Simulation summary

Compound & System & Method & Remark & High-frequency relative permittivity ε$_∞$ perpendicular to c & ε$_∞$,∥ \\
\hline
In-doped wurtzite Al$_{0.75}$Sc$_{0.25}$N with In on 12.5% of cation sites & unstressed, disorder represented by a single Al$_{30}$Sc$_{12}$In$_6$N$_{48}$ quasirandom cell & r²SCAN & the same calculation in r2SCAN+rVV10 missed its lab check & 5.04 & 5.26 \\
wurtzite-type Al$_{0.67}$Sc$_{0.33}$N with charge-balanced vacancy concentrations of 2.08% on the cation sublattice and 2.08% on the N sublattice & unstressed, disorder represented by a single Al$_{31}$Sc$_{16}$N$_{47}$ quasirandom cell & r²SCAN & the same calculation in r2SCAN+rVV10 missed its lab check & 5.00 & 5.28 \\
B-doped wurtzite AlN with B on 12.5% of cation sites & unstressed, disorder represented by a single Al$_{42}$B$_6$N$_{48}$ quasirandom cell & PBEsol & the same calculation in r2SCAN+rVV10 missed its lab check & 4.66 & 4.88 \\
wurtzite GaN with In on 8.33% of the cation sites & (0001) film at -2% biaxial strain, one quasi-random Ga44In4N48 cell & PBEsol & the same calculation in r2SCAN+rVV10 missed its lab check & 5.88 & 6.24 \\